With GGA-PBEsol, we obtain for a neutral vacant S site (next to 2 Cd and 2 Zn) in monoclinic ordered Cd0.25Zn0.75S0.25Te0.75 [Pm] (32-site supercell, all Δμ = 0 relative to the elemental phases) a formation energy E_f of 3.10 eV.
With r2SCAN+D3(BJ)-ATM+SOC, we obtain for a neutral vacant Ga site (site 3 of 4) in monoclinic ordered In0.5Ga0.5P0.375As0.625 [Pm] (32-site supercell, all Δμ = 0 relative to the elemental phases) (remark: doubtful: it includes the strain energy of another functional's geometry) a formation energy E_f of 4.12 eV.
Calculations on a neutral Co-on-vanadium antisite defect in rhombohedral Ta2V3Co [R-3m] (24-site supercell, all Δμ = 0 relative to the elemental phases) with HSE (remark: doubtful: it includes the strain energy of another functional's geometry) yield a formation energy E_f of 0.50 eV.
With HSE, we obtain for a neutral vacant As site in cubic ZrRhAs [F-43m] (24-site supercell, all Δμ = 0 relative to the elemental phases) (remark: doubtful: it includes the strain energy of another functional's geometry) a formation energy E_f of 5.24 eV.
Calculations on a neutral As-on-Pd antisite defect in trigonal ZrPdAs [P31m] (27-site supercell, all Δμ = 0 relative to the elemental phases) with GGA-PBEsol yield a formation energy E_f of 1.62 eV.
Calculations on a neutral vacant Se site (next to 4 Ni) in cubic AuNi5Se8 [F-43m] (28-site supercell, all Δμ = 0 relative to the elemental phases) with HSE (remark: doubtful: it includes the strain energy of another functional's geometry) yield a formation energy E_f of 1.16 eV.
With GGA-PBEsol, we obtain for a neutral Au-on-Zn antisite defect in tetragonal Y2AuZn [P4/mmm] (32-site supercell, all Δμ = 0 relative to the elemental phases) a formation energy E_f of -0.99 eV.
With r2SCAN+SOC, we obtain for a neutral vacant Nb site (site 2 of 5) in monoclinic ordered Ta0.375Nb0.625P [Cm] (32-site supercell, all Δμ = 0 relative to the elemental phases) (remark: doubtful: it includes the strain energy of another functional's geometry) a formation energy E_f of 4.68 eV.
Calculations on a neutral vacant Mo site (next to 12 Al) in rhombohedral Mo2PtAl9 [R3] (48-site supercell, all Δμ = 0 relative to the elemental phases) with r²SCAN yield a formation energy E_f of 3.52 eV.
Calculations on a neutral Nb-on-W antisite defect (next to 2 Nb and 6 Ta) in orthorhombic Ta2NbW3 [Cmmm] (36-site supercell, all Δμ = 0 relative to the elemental phases) with PET-OMat-S (machine-learned potential) yield a formation energy E_f of 0.18 eV.
Calculations on a neutral Ag-on-Al antisite defect (site 3 of 3) in tetragonal Y2AgAl8 [P4/mmm] (33-site supercell, all Δμ = 0 relative to the elemental phases) with PET-OMat-S (machine-learned potential) yield a formation energy E_f of -0.08 eV.
Calculations on a neutral vacant Cu site (site 6 of 7) in orthorhombic MnCu14Zn [Amm2] (48-site supercell, all Δμ = 0 relative to the elemental phases) with r²SCAN yield a formation energy E_f of 1.25 eV.